Computed values

## Li4Y3Si4 in Immm
GGA-PBE results
enthalpy of formation: -0.6 eV per atom

## Br6 Li2 Se1 in #162
r²SCAN+rVV10 results
enthalpy of formation: -0.9 eV per atom